Relaxed structures from a DFT study of interstitial H in amorphous Ga-Sn oxide (Ga:Sn = 1:1)

They can include metastable forms and reference structures, such as a clean host or a free molecule. Learned potentials proposed many of the starting structures, and made any amorphous part.

A periodic cell (Ga28HO98Sn28, charge +1), relaxed in HSE06:
155
Lattice="12.3289 0 0 0 12.3289 0 0 0 12.3289" pbc="T T T"
O 2.168 2.191 0.005
O 3.799 4.917 0.123
Ga 11.26 11.357 0.162
O 5.66 2.829 0.258
Sn 8.2 6.707 0.27
O 6.134 0.093 0.451
Sn 2.412 6.47 0.491
O 6.766 5.261 0.553
O 4.347 7.28 0.635
Sn 0.585 3.244 0.806
O 9.622 5.194 0.795
Sn 11.625 8.175 0.752
O 1.366 8.3 0.829
O 10.183 0.39 0.964
Sn 3.776 3.121 0.986
O 9.628 7.965 0.97
O 8.453 2.376 1.109
Sn 2.035 0.397 1.183
O 8.461 10.462 1.206
O 5.213 10.104 1.339
Sn 6.981 3.615 1.646
O 7.173 7.896 1.561
O 11.995 10.32 1.798
O 3.717 1.301 1.895
Sn 6.881 11.361 1.948
O 0.548 1.523 2.064
O 2.221 3.771 2.066
Sn 5.297 7.983 2.224
Ga 1.499 9.538 2.207
O 12.103 4.382 2.284
O 2.513 11.098 2.307
O 11.844 7.075 2.38
Ga 9.407 1.088 2.476
O 2.456 6.296 2.511
Sn 8.72 8.989 2.516
Sn 10.131 4.479 2.57
O 5.286 3.285 2.709
H 2.574 7.233 2.836
O 7.728 0.596 3.012
O 8.1 4.686 3.012
O 3.038 8.648 3.09
O 10.338 2.569 3.165
Ga 4.133 10.508 3.241
O 5.513 6.354 3.431
O 5.341 11.963 3.365
Sn 1.348 4.908 3.488
O 10.609 0.092 3.62
Sn 4.798 1.558 3.603
O 10.403 9.04 3.63
O 7.734 10.434 3.702
O 5.415 9.205 3.762
Sn 12.024 1.61 3.947
Sn 11.543 10.702 3.904
O 8.029 7.777 3.976
O 0.726 9.305 4.004
Ga 11.391 7.35 4.126
O 10.515 5.504 4.213
Ga 7.388 6.085 4.358
O 0.78 12.259 4.381
O 0.743 3.275 4.526
O 3.192 1.628 4.703
O 3.099 4.483 4.706
Ga 7.243 12.21 4.742
O 0.822 6.406 4.828
O 6.275 1.584 4.976
Ga 6.992 9.144 5.011
O 3.239 10.59 5.001
O 6.318 4.642 5.095
Sn 4.601 5.694 5.109
Sn 2.379 8.735 5.069
O 8.892 3.12 5.585
Sn 2.418 0.019 5.655
Ga 7.03 3.093 5.758
Ga 2.105 3.27 5.782
Ga 9.777 4.762 5.765
O 3.612 7.349 5.753
O 6.402 10.856 5.764
O 11.404 1.734 5.918
O 6.275 7.58 5.856
O 11.014 10.545 5.888
O 8.621 0.153 5.974
O 8.531 6.072 5.951
O 11.14 7.494 6.022
O 8.54 9.284 6.257
Ga 9.652 1.615 6.554
Ga 9.33 7.657 6.652
O 1.295 8.65 6.747
O 1.802 1.723 6.792
Ga 9.288 10.904 6.774
O 4.011 0.125 6.934
Sn 0.325 6.237 6.854
O 11.116 4.864 7.035
Ga 0.032 9.969 6.997
O 1.098 11.516 6.965
O 1.593 4.558 7.082
Ga 5.294 11.142 7.11
O 4.843 5.543 7.218
Sn 5.12 7.587 7.411
O 6.724 2.878 7.516
Sn 0.086 0.891 7.556
O 10.52 0.205 7.708
O 4.553 9.546 7.687
O 9.56 2.725 8.148
O 3.934 2.924 8.306
O 9.466 7.4 8.43
Ga 11.066 3.75 8.521
O 6.054 12.164 8.455
O 0.136 2.601 8.617
Sn 5.541 4.168 8.585
O 3.464 7.483 8.614
O 11.313 9.786 8.556
Ga 1.981 3.117 8.7
O 8.831 10.965 8.674
Sn 4.204 0.906 8.821
O 7.45 4.967 8.796
O 0.356 6.916 8.78
O 6.571 7.815 8.827
Ga 8.008 3.161 9.116
Sn 3.17 9.367 9.226
Ga 8.114 6.594 9.267
O 3.215 11.353 9.263
Ga 10.597 11.497 9.276
O 0.097 12.171 9.309
O 2.362 1.405 9.557
Ga 7.443 11.7 9.62
O 1.951 4.642 9.715
Ga 3.161 6.004 9.675
Sn 12.047 8.555 9.931
O 6.339 2.868 9.959
O 11.318 4.742 10.031
O 1.388 9.67 9.988
O 4.864 5.462 10.053
Ga 6.167 8.723 10.385
Sn 1.687 11.99 10.436
Ga 0.536 5.7 10.507
O 4.894 0.58 10.671
O 7.869 0.821 10.736
O 9.049 3.182 10.718
O 4.428 9.313 10.78
O 6.684 10.443 10.769
O 8.976 6.112 10.878
O 2.194 6.947 10.905
O 10.347 12.168 10.941
O 11.782 7.143 11.294
Ga 6.262 1.593 11.366
Ga 10.087 4.567 11.403
O 6.633 7.265 11.357
O 11.351 9.645 11.626
Sn 9.576 1.544 11.765
Sn 4.923 11.117 11.8
Ga 5.319 5.912 11.877
O 3 11.633 12.014
O 0.589 12.178 12.145
O 11.123 2.977 12.219
O 0.929 5.1 12.293

A periodic cell (Ga28HO98Sn28, charge +1), relaxed in r2SCAN:
155
Lattice="12.3289 0 0 0 12.3289 0 0 0 12.3289" pbc="T T T"
O 3.762 4.947 0.117
O 0.8 5.159 0.06
O 5.675 2.863 0.242
Ga 11.244 11.408 0.163
Sn 8.205 6.725 0.275
O 6.173 0.095 0.433
O 6.777 5.263 0.552
Sn 2.497 6.613 0.616
O 4.417 7.317 0.599
H 0.107 5.48 0.677
O 9.655 5.218 0.783
Sn 11.614 8.306 0.772
O 1.381 8.401 0.776
Sn 0.545 3.071 0.85
O 9.619 8.017 0.938
O 10.19 0.426 0.976
Sn 3.776 3.135 0.955
O 8.462 2.395 1.113
Sn 2.094 0.364 1.165
O 8.488 10.489 1.205
O 5.274 10.08 1.31
O 7.167 7.879 1.603
Sn 6.975 3.627 1.676
O 11.966 10.335 1.74
O 3.821 1.264 1.75
Sn 6.883 11.357 1.957
O 0.54 1.42 2.09
O 2.187 3.634 2.065
O 12.089 4.375 2.216
Ga 1.607 9.561 2.177
O 11.828 7.025 2.279
Sn 5.258 8.001 2.27
O 2.523 11.155 2.381
Ga 9.39 1.1 2.489
O 2.465 6.314 2.549
Sn 8.714 8.996 2.515
Sn 10.11 4.486 2.581
O 5.245 3.311 2.723
O 7.693 0.646 3.01
O 8.104 4.683 3.033
O 3.199 8.748 3.002
O 10.351 2.572 3.167
Sn 1.394 4.93 3.418
Ga 4.138 10.472 3.386
O 5.359 11.917 3.372
O 5.522 6.343 3.452
O 10.567 0.099 3.64
Sn 4.8 1.519 3.551
O 10.446 9.022 3.575
O 7.821 10.482 3.737
O 5.53 9.226 3.797
O 0.743 9.267 3.891
Sn 11.55 10.711 3.869
Sn 12.018 1.606 3.982
O 8.109 7.793 4.02
Ga 11.413 7.355 4.057
O 10.563 5.525 4.212
O 0.71 12.2 4.408
O 3.113 1.394 4.467
O 0.645 3.376 4.532
Ga 7.334 6.179 4.482
O 3.042 4.356 4.742
Ga 7.25 12.226 4.75
O 0.888 6.556 4.774
Sn 2.314 8.492 4.922
O 6.247 1.582 4.982
Ga 7.049 9.175 5.033
O 6.333 4.63 5.108
Sn 4.553 5.569 5.058
O 3.189 10.445 5.071
O 8.912 3.135 5.587
Sn 2.421 12.275 5.614
O 3.661 7.28 5.714
Ga 7.045 3.075 5.75
Ga 9.802 4.785 5.766
O 6.419 10.868 5.778
O 11.424 1.78 5.946
Ga 1.858 3.442 5.939
O 6.36 7.569 5.859
O 11.033 10.546 5.859
O 8.624 0.188 5.987
O 8.547 6.078 6.007
O 11.121 7.553 5.981
O 8.562 9.315 6.29
Ga 9.666 1.641 6.572
O 1.805 1.741 6.699
Ga 9.341 7.683 6.668
O 1.257 8.554 6.697
Sn 0.322 6.418 6.849
Ga 9.325 10.939 6.769
O 4.011 0.117 6.913
O 11.135 4.936 7.035
Ga 0.052 9.952 6.957
O 1.133 11.488 6.998
O 1.56 4.822 7.121
Ga 5.271 11.103 7.099
O 4.835 5.484 7.197
Sn 5.117 7.529 7.365
O 6.734 2.837 7.514
Sn 0.132 0.892 7.559
O 10.541 0.213 7.689
O 4.569 9.49 7.68
O 9.611 2.748 8.165
O 3.893 2.911 8.404
Ga 11.121 3.804 8.496
O 9.506 7.428 8.458
O 11.303 9.818 8.504
O 6.044 12.13 8.452
O 0.203 2.643 8.595
Sn 5.547 4.147 8.584
O 3.434 7.414 8.598
O 8.843 10.977 8.673
Sn 4.216 0.854 8.823
O 7.466 4.958 8.777
O 0.334 6.984 8.835
O 6.579 7.78 8.791
Ga 2.02 3.025 8.987
Ga 8.023 3.153 9.109
Sn 3.169 9.309 9.208
O 3.236 11.298 9.246
Ga 8.126 6.592 9.254
Ga 10.594 11.528 9.273
O 0.086 12.186 9.324
O 2.353 1.297 9.592
Ga 7.446 11.694 9.611
Ga 3.168 5.98 9.738
O 1.926 4.625 9.843
Sn 11.949 8.595 9.929
O 6.343 2.856 9.959
O 11.344 4.761 10.041
O 1.371 9.657 9.991
O 4.88 5.449 10.062
Ga 6.173 8.701 10.344
Sn 1.671 11.848 10.44
Ga 0.513 5.812 10.473
O 4.871 0.57 10.696
O 7.862 0.831 10.704
O 9.024 3.21 10.728
O 6.701 10.419 10.75
O 4.432 9.257 10.763
O 8.99 6.125 10.867
O 10.336 12.198 10.94
O 2.185 6.914 10.976
O 11.762 7.185 11.336
O 6.657 7.26 11.335
Ga 6.256 1.584 11.377
Ga 10.072 4.592 11.379
O 11.306 9.713 11.575
Sn 9.546 1.56 11.765
Sn 4.952 11.077 11.805
Ga 5.335 5.909 11.879
O 2.997 11.515 12.021
O 0.596 12.185 12.145
O 11.129 2.959 12.183
O 2.149 2.178 12.275

A periodic cell (Ga28HO98Sn28, charge +1), relaxed in HSE06:
155
Lattice="12.3289 0 0 0 12.3289 0 0 0 12.3289" pbc="T T T"
O 3.762 4.943 0.131
O 0.79 5.145 0.064
Ga 11.27 11.386 0.147
O 5.648 2.841 0.207
Sn 8.21 6.691 0.296
O 6.172 0.082 0.435
O 6.785 5.23 0.55
Sn 2.5 6.602 0.636
O 4.421 7.293 0.645
H 0.101 5.467 0.677
O 9.657 5.193 0.785
Sn 11.613 8.29 0.775
O 1.385 8.379 0.785
O 10.197 0.374 0.946
Sn 0.536 3.065 0.858
O 8.436 2.293 1.02
Sn 3.763 3.133 0.959
O 9.616 7.994 0.957
Sn 2.099 0.361 1.149
O 8.441 10.443 1.21
O 5.272 10.081 1.311
Sn 6.982 3.55 1.613
O 7.175 7.826 1.643
O 11.979 10.301 1.741
O 3.798 1.271 1.753
Sn 6.876 11.353 1.961
O 0.556 1.407 2.078
O 2.169 3.643 2.057
O 12.061 4.364 2.216
Ga 1.608 9.544 2.175
O 11.845 7.031 2.277
Sn 5.269 8.005 2.292
O 2.53 11.139 2.344
Ga 9.411 1.047 2.456
Sn 8.704 8.98 2.524
Sn 10.077 4.419 2.577
O 2.446 6.294 2.556
O 5.243 3.287 2.675
O 7.71 0.637 2.988
O 8.112 4.431 2.982
O 3.207 8.748 3.022
O 10.375 2.51 3.129
O 5.361 11.938 3.348
Sn 1.355 4.925 3.408
Ga 4.14 10.49 3.351
Sn 4.8 1.526 3.533
O 5.477 6.415 3.549
O 10.594 0.056 3.612
O 10.445 9.003 3.567
O 7.839 10.512 3.736
O 5.545 9.267 3.782
O 0.767 9.272 3.896
Sn 11.562 10.679 3.863
Sn 12.026 1.571 3.962
Ga 11.392 7.319 4.048
O 8.075 7.845 4.063
O 10.472 5.536 4.174
O 0.727 12.192 4.4
O 3.143 1.384 4.477
O 0.635 3.349 4.503
O 3.009 4.347 4.74
Ga 7.208 6.37 4.727
Ga 7.267 12.276 4.738
O 0.821 6.502 4.766
O 6.266 1.633 4.934
Sn 2.345 8.548 4.934
Ga 7.065 9.269 5.039
O 6.317 4.71 5.138
Sn 4.484 5.561 5.075
O 3.203 10.472 5.056
O 8.916 3.189 5.591
Sn 2.425 12.288 5.612
Ga 7.049 3.13 5.711
O 3.639 7.288 5.74
Ga 9.773 4.848 5.767
O 11.05 10.538 5.848
O 6.413 10.932 5.769
O 11.432 1.763 5.923
Ga 1.807 3.446 5.932
O 6.349 7.679 5.924
O 8.643 0.231 5.969
O 11.104 7.542 5.984
O 8.541 6.148 6.088
O 8.575 9.372 6.306
Ga 9.678 1.684 6.546
O 1.799 1.744 6.684
Ga 9.36 7.754 6.722
O 1.246 8.553 6.665
Sn 0.308 6.424 6.837
Ga 9.352 10.993 6.761
O 3.997 0.116 6.929
O 11.119 4.953 7.03
Ga 0.063 9.961 6.956
O 1.135 11.499 6.98
O 1.536 4.838 7.095
Ga 5.261 11.109 7.097
O 4.828 5.501 7.211
Sn 5.09 7.533 7.404
Sn 0.136 0.896 7.54
O 6.737 2.889 7.477
O 10.559 0.212 7.669
O 4.558 9.495 7.686
O 9.625 2.757 8.145
O 3.908 2.903 8.426
O 6.041 12.125 8.445
Ga 11.134 3.812 8.487
O 9.482 7.488 8.507
O 11.336 9.821 8.516
O 0.218 2.649 8.566
Sn 5.556 4.145 8.587
O 3.438 7.43 8.644
O 8.859 11.008 8.661
Sn 4.225 0.852 8.827
O 7.464 4.965 8.789
O 0.327 6.99 8.827
O 6.547 7.76 8.826
Ga 2.03 3.016 9.002
Ga 8.039 3.165 9.089
Sn 3.189 9.323 9.24
O 3.234 11.301 9.245
Ga 8.126 6.594 9.273
Ga 10.613 11.533 9.256
O 0.112 12.197 9.301
O 2.375 1.299 9.606
Ga 7.447 11.684 9.6
O 1.924 4.632 9.819
Ga 3.176 5.974 9.765
O 6.37 2.831 9.925
Sn 11.976 8.597 9.934
O 11.348 4.753 10.043
O 1.388 9.658 9.993
O 4.881 5.427 10.078
Ga 6.179 8.691 10.379
Sn 1.682 11.858 10.43
Ga 0.512 5.808 10.478
O 4.9 0.55 10.677
O 7.873 0.802 10.703
O 9.06 3.178 10.693
O 6.694 10.416 10.739
O 4.44 9.268 10.786
O 8.976 6.102 10.882
O 10.374 12.198 10.919
O 2.188 6.888 11.003
O 11.776 7.192 11.331
Ga 6.274 1.569 11.359
Ga 10.07 4.566 11.38
O 6.658 7.258 11.374
O 11.315 9.692 11.582
Sn 9.555 1.53 11.746
Sn 4.962 11.082 11.811
Ga 5.342 5.895 11.903
O 3.018 11.545 12.001
O 0.62 12.155 12.134
O 11.132 2.934 12.188
O 2.139 2.183 12.284

A periodic cell (Ga28HO98Sn28, charge +1), relaxed in r2SCAN:
155
Lattice="12.3289 0 0 0 12.3289 0 0 0 12.3289" pbc="T T T"
O 3.797 4.908 0.12
Ga 11.253 11.398 0.135
O 5.695 2.846 0.25
Sn 8.175 6.734 0.258
O 6.103 0.151 0.414
O 6.769 5.269 0.545
Sn 2.397 6.453 0.616
O 4.327 7.29 0.614
Sn 11.567 8.253 0.707
Sn 0.577 3.241 0.806
O 9.671 5.286 0.791
Sn 3.795 3.085 0.913
O 9.562 8.089 0.879
O 1.263 8.273 0.857
O 10.161 0.397 0.963
O 8.483 2.426 1.115
O 8.34 10.537 1.111
Sn 2.022 0.407 1.17
O 5.169 10.166 1.348
O 7.083 7.901 1.547
Sn 6.984 3.638 1.667
O 12.005 10.349 1.736
O 3.756 1.274 1.855
Sn 6.817 11.455 1.944
O 0.512 1.525 2.057
O 2.26 3.647 2.053
Ga 1.544 9.537 2.167
O 12.144 4.452 2.295
Sn 5.177 7.979 2.266
O 2.465 11.152 2.33
Sn 8.558 9.064 2.418
Ga 9.4 1.109 2.479
Sn 10.152 4.477 2.542
O 2.36 6.363 2.585
O 11.465 7.342 2.553
O 5.283 3.321 2.721
O 7.696 0.683 3.015
O 8.137 4.734 3.005
O 3.163 8.776 2.993
H 10.834 8.587 3.075
O 10.341 2.59 3.16
Ga 4.136 10.513 3.233
O 5.554 6.334 3.414
O 5.328 11.982 3.405
Sn 1.517 4.844 3.461
O 10.278 9.338 3.48
O 10.601 0.148 3.639
Sn 4.785 1.59 3.6
O 7.728 10.507 3.687
O 5.484 9.22 3.777
O 0.746 9.297 3.935
Sn 11.636 10.809 3.88
Sn 12.024 1.665 3.959
O 8.108 7.804 3.951
O 10.596 5.318 4.293
Ga 11.561 6.939 4.304
Ga 7.432 6.117 4.35
O 0.786 12.284 4.374
O 0.791 3.283 4.543
O 3.162 1.619 4.691
O 3.192 4.393 4.721
Ga 7.229 12.215 4.744
O 0.912 6.299 4.919
O 6.242 1.577 5.011
Sn 2.401 8.662 4.967
Ga 7.024 9.149 5.005
O 3.251 10.553 5.003
O 6.387 4.64 5.094
Sn 4.653 5.666 5.088
O 8.889 3.082 5.596
O 3.65 7.324 5.715
Sn 2.438 12.301 5.655
Ga 7.028 3.072 5.774
Ga 2.174 3.195 5.786
Ga 9.777 4.696 5.849
O 6.332 7.56 5.847
O 11.053 10.52 5.832
O 6.442 10.839 5.79
O 11.411 1.762 5.936
O 8.59 6.076 5.936
O 8.624 0.145 5.961
O 11.191 7.457 6.054
O 8.589 9.277 6.238
Ga 9.655 1.59 6.562
Ga 9.367 7.655 6.659
O 1.336 8.598 6.698
O 1.813 1.666 6.793
Ga 9.329 10.904 6.753
O 4.047 0.12 6.904
Sn 0.411 6.168 6.95
Ga 0.059 9.91 6.943
O 1.11 11.468 6.959
O 1.66 4.478 7.121
O 11.144 4.84 7.093
Ga 5.314 11.124 7.117
O 4.861 5.535 7.199
Sn 5.131 7.577 7.392
O 6.724 2.846 7.533
Sn 0.097 0.864 7.555
O 10.519 0.156 7.674
O 4.559 9.53 7.676
O 9.565 2.696 8.162
O 3.932 2.931 8.276
O 9.513 7.397 8.443
O 11.302 9.762 8.485
O 6.063 12.164 8.459
O 0.139 2.571 8.644
Ga 11.067 3.714 8.576
Sn 5.54 4.178 8.583
O 3.454 7.452 8.608
Ga 1.981 3.135 8.706
O 7.472 4.973 8.749
O 8.832 10.933 8.672
Sn 4.204 0.911 8.796
O 0.406 6.904 8.828
O 6.599 7.83 8.8
Ga 8.005 3.157 9.115
Sn 3.148 9.351 9.199
O 3.216 11.345 9.238
Ga 8.12 6.603 9.253
Ga 10.59 11.473 9.27
O 0.081 12.135 9.298
O 2.351 1.401 9.528
Ga 7.457 11.698 9.614
Ga 3.164 6.018 9.748
O 1.959 4.642 9.752
Sn 12.003 8.551 9.901
O 6.334 2.902 9.976
O 1.366 9.656 9.984
O 11.339 4.752 10.051
O 4.882 5.48 10.056
Ga 6.157 8.731 10.36
Sn 1.683 11.985 10.422
Ga 0.557 5.71 10.561
O 4.85 0.614 10.668
O 7.866 0.847 10.701
O 9.047 3.222 10.712
O 4.414 9.3 10.762
O 6.676 10.452 10.762
O 8.969 6.125 10.866
O 10.333 12.197 10.919
O 2.188 6.938 10.989
Ga 6.255 1.599 11.348
O 11.736 7.15 11.3
O 6.622 7.272 11.331
Ga 10.088 4.609 11.405
O 11.315 9.697 11.555
Sn 9.563 1.57 11.76
Sn 4.905 11.12 11.781
Ga 5.305 5.929 11.889
O 2.967 11.59 12.008
O 0.563 12.231 12.117
O 11.093 3.004 12.249
O 2.157 2.169 12.283
O 0.906 5.089 12.32

A periodic cell (Ga28HO98Sn28, charge +1), relaxed in HSE06:
155
Lattice="12.3289 0 0 0 12.3289 0 0 0 12.3289" pbc="T T T"
O 3.795 4.908 0.142
Ga 11.271 11.397 0.129
O 5.679 2.841 0.241
Sn 8.17 6.726 0.264
O 6.105 0.147 0.419
O 6.769 5.261 0.544
Sn 2.389 6.444 0.624
O 4.32 7.277 0.643
Sn 11.562 8.26 0.711
Sn 0.575 3.241 0.814
O 9.658 5.269 0.795
O 10.147 0.377 0.947
Sn 3.789 3.086 0.921
O 9.561 8.068 0.894
O 1.251 8.262 0.867
O 8.477 2.421 1.107
O 8.309 10.502 1.116
Sn 2.026 0.413 1.168
O 5.168 10.171 1.339
Sn 6.98 3.625 1.646
O 7.085 7.875 1.563
O 12.006 10.343 1.735
O 3.739 1.288 1.868
Sn 6.812 11.442 1.943
O 0.522 1.525 2.053
O 2.256 3.654 2.051
Ga 1.539 9.531 2.169
O 12.132 4.444 2.297
Sn 5.181 7.972 2.275
O 2.47 11.145 2.297
Sn 8.553 9.05 2.427
Ga 9.412 1.084 2.472
Sn 10.138 4.439 2.529
O 2.325 6.355 2.581
O 11.472 7.382 2.567
O 5.3 3.291 2.705
O 7.716 0.649 3.004
O 8.124 4.706 2.991
O 3.158 8.779 3.008
O 10.346 2.567 3.149
H 10.832 8.598 3.083
Ga 4.133 10.517 3.205
O 5.539 6.348 3.443
O 5.327 11.986 3.379
Sn 1.512 4.836 3.462
O 10.274 9.355 3.466
O 10.63 0.138 3.622
Sn 4.792 1.581 3.596
O 7.715 10.494 3.683
O 5.478 9.226 3.76
O 0.765 9.327 3.94
Sn 11.644 10.8 3.884
Sn 12.034 1.651 3.951
O 8.089 7.799 3.953
O 10.559 5.298 4.267
Ga 7.421 6.1 4.327
Ga 11.546 6.899 4.295
O 0.797 12.288 4.372
O 0.806 3.26 4.522
O 3.193 1.619 4.705
O 3.185 4.418 4.736
Ga 7.247 12.209 4.737
O 0.869 6.238 4.928
O 6.261 1.576 4.985
Sn 2.421 8.71 4.977
Ga 7.012 9.152 5.005
O 3.258 10.586 4.989
O 6.364 4.645 5.094
Sn 4.643 5.686 5.115
O 8.88 3.077 5.604
O 3.639 7.344 5.722
Sn 2.444 12.32 5.655
Ga 7.017 3.076 5.765
Ga 2.166 3.208 5.785
Ga 9.762 4.691 5.839
O 11.057 10.513 5.834
O 6.435 10.851 5.781
O 11.416 1.753 5.923
O 8.574 6.066 5.913
O 6.311 7.587 5.868
O 8.642 0.136 5.955
O 11.171 7.415 6.041
O 8.587 9.277 6.233
Ga 9.664 1.587 6.556
Ga 9.347 7.644 6.641
O 1.331 8.626 6.67
Ga 9.333 10.896 6.75
O 1.817 1.677 6.789
O 4.04 0.123 6.921
Sn 0.373 6.145 6.946
O 1.109 11.494 6.943
Ga 0.069 9.932 6.951
O 1.638 4.476 7.119
O 11.122 4.823 7.093
Ga 5.318 11.138 7.115
O 4.863 5.555 7.215
Sn 5.127 7.593 7.41
Sn 0.106 0.875 7.547
O 6.714 2.877 7.524
O 10.543 0.166 7.671
O 4.564 9.546 7.689
O 9.56 2.692 8.158
O 3.942 2.934 8.293
O 9.478 7.386 8.418
O 11.332 9.765 8.508
O 6.07 12.172 8.453
O 0.142 2.574 8.634
Ga 11.062 3.704 8.583
Sn 5.54 4.184 8.593
O 3.472 7.48 8.64
Ga 1.985 3.145 8.704
O 8.85 10.958 8.666
Sn 4.211 0.918 8.797
O 7.459 4.972 8.771
O 0.397 6.906 8.809
O 6.58 7.824 8.829
Ga 8.003 3.161 9.109
Sn 3.175 9.377 9.217
O 3.211 11.362 9.242
Ga 8.112 6.601 9.257
Ga 10.611 11.484 9.264
O 0.111 12.143 9.287
O 2.369 1.42 9.537
Ga 7.462 11.701 9.61
O 1.955 4.66 9.736
Ga 3.162 6.031 9.753
Sn 12.049 8.559 9.912
O 6.343 2.891 9.964
O 1.395 9.653 9.983
O 11.334 4.745 10.057
O 4.868 5.466 10.071
Ga 6.162 8.735 10.384
Sn 1.698 12.02 10.423
Ga 0.553 5.706 10.567
O 4.876 0.603 10.651
O 7.874 0.837 10.716
O 9.063 3.206 10.703
O 4.424 9.326 10.777
O 6.674 10.46 10.754
O 8.956 6.124 10.876
O 10.365 12.217 10.909
O 2.185 6.926 11.005
Ga 6.261 1.597 11.345
O 11.75 7.165 11.295
Ga 10.079 4.6 11.407
O 6.612 7.277 11.358
O 11.327 9.693 11.56
Sn 9.568 1.563 11.758
Sn 4.913 11.134 11.786
Ga 5.298 5.926 11.903
O 2.987 11.635 11.995
O 0.584 12.222 12.116
O 2.153 2.178 12.299
O 11.093 2.995 12.26
O 0.909 5.078 12.321

A periodic cell (Ga28HO98Sn28, charge -1), relaxed in r2SCAN:
155
Lattice="12.3289 0 0 0 12.3289 0 0 0 12.3289" pbc="T T T"
O 0.907 5.076 0.02
O 3.771 4.905 0.119
O 5.602 2.803 0.154
Ga 11.257 11.322 0.162
O 6.143 0.088 0.407
Sn 8.175 6.662 0.395
O 6.74 5.206 0.638
Sn 2.407 6.471 0.632
O 4.355 7.275 0.63
O 8.34 2.12 0.847
Sn 0.521 3.216 0.831
Sn 11.618 8.172 0.798
O 1.357 8.333 0.797
O 10.245 0.364 0.948
O 9.531 5.102 0.882
Sn 3.724 3.104 0.955
O 9.615 7.964 1.019
Sn 2.02 0.379 1.15
O 8.437 10.495 1.198
O 5.223 10.111 1.301
Sn 6.956 3.417 1.553
O 7.144 7.917 1.632
O 3.728 1.256 1.824
O 11.994 10.297 1.767
Sn 6.842 11.392 1.963
O 0.523 1.46 2.05
O 2.16 3.671 2.08
Ga 1.571 9.521 2.177
O 11.991 4.359 2.291
Sn 5.209 8.05 2.256
O 2.481 11.137 2.34
Ga 9.387 1.059 2.422
O 11.854 7.042 2.418
Sn 8.702 9.05 2.534
O 5.184 3.302 2.636
O 2.422 6.33 2.597
Sn 9.984 4.421 2.719
O 7.664 0.701 2.958
O 3.18 8.767 3.026
O 10.395 2.475 3.11
O 8.115 3.688 3.076
H 8.338 5.902 3.184
Ga 4.097 10.523 3.343
Sn 1.295 4.957 3.413
O 5.299 11.99 3.379
O 5.506 6.451 3.454
O 10.565 0.049 3.622
Sn 4.748 1.59 3.577
O 10.428 9.038 3.615
O 7.797 10.62 3.74
O 5.513 9.322 3.762
Sn 12.022 1.592 3.933
O 0.75 9.259 3.94
Sn 11.567 10.697 3.872
O 8.047 8.059 4.119
Ga 11.374 7.362 4.154
O 10.602 5.476 4.31
O 0.756 12.22 4.383
O 0.699 3.319 4.513
Ga 7.413 6.349 4.459
O 3.117 1.577 4.647
O 3.106 4.405 4.68
Ga 7.246 12.304 4.721
O 0.888 6.497 4.885
O 6.243 1.658 4.957
Sn 4.591 5.633 5.028
Sn 2.341 8.539 4.962
O 6.404 4.764 5.068
Ga 7.004 9.3 5.067
O 3.195 10.502 5.063
Ga 7.098 3.175 5.628
O 8.971 3.23 5.618
Sn 2.403 12.294 5.65
O 3.654 7.297 5.746
Ga 2.067 3.266 5.753
O 6.399 10.959 5.787
O 11.425 1.73 5.918
Ga 9.788 4.891 5.877
O 6.333 7.677 5.885
O 11.058 10.549 5.863
O 8.619 0.255 5.962
O 8.569 6.222 6.08
O 11.152 7.56 6.072
O 8.561 9.398 6.359
Ga 9.67 1.691 6.534
O 1.326 8.593 6.742
O 1.791 1.711 6.768
Ga 9.368 7.792 6.781
Ga 9.348 11.018 6.758
O 4.002 0.128 6.913
Sn 0.378 6.291 6.898
Ga 0.055 9.918 6.969
O 1.106 11.484 6.998
O 1.616 4.541 7.099
O 11.146 4.93 7.127
Ga 5.246 11.112 7.116
O 4.868 5.513 7.182
O 6.787 2.938 7.419
Sn 5.132 7.544 7.404
Sn 0.089 0.881 7.56
O 10.507 0.174 7.682
O 4.557 9.503 7.699
O 9.611 2.715 8.153
O 3.939 2.926 8.283
O 6.032 12.141 8.443
Sn 5.573 4.163 8.547
O 11.311 9.766 8.518
O 0.14 2.6 8.627
Ga 11.086 3.772 8.582
O 3.465 7.411 8.631
O 9.519 7.478 8.575
Ga 1.987 3.135 8.67
O 8.832 10.944 8.663
Sn 4.205 0.908 8.808
O 7.498 4.971 8.817
O 0.38 6.915 8.835
O 6.587 7.772 8.848
Ga 8.028 3.142 9.075
Sn 3.133 9.307 9.217
O 3.216 11.306 9.238
Ga 10.589 11.455 9.259
O 0.064 12.173 9.314
Ga 8.147 6.592 9.352
O 2.344 1.376 9.509
Ga 7.43 11.65 9.579
O 1.955 4.617 9.752
Ga 3.187 5.967 9.774
O 6.344 2.798 9.876
Sn 11.962 8.519 9.941
O 1.344 9.642 9.985
O 11.32 4.757 10.091
O 4.906 5.425 10.075
Ga 6.149 8.668 10.405
Sn 1.68 11.943 10.409
O 7.871 0.788 10.623
Ga 0.558 5.691 10.588
O 4.864 0.566 10.666
O 9.06 3.175 10.667
O 6.676 10.401 10.746
O 4.406 9.26 10.775
O 10.319 12.089 10.927
O 8.979 6.094 10.973
O 2.204 6.909 10.989
Ga 6.291 1.543 11.329
O 11.765 7.117 11.343
O 6.647 7.228 11.398
Ga 10.067 4.536 11.461
O 11.297 9.618 11.617
Sn 9.576 1.486 11.699
Sn 4.917 11.087 11.781
Ga 5.317 5.885 11.935
O 2.979 11.565 11.999
O 0.571 12.149 12.108
O 11.094 2.937 12.186
O 2.114 2.163 12.289
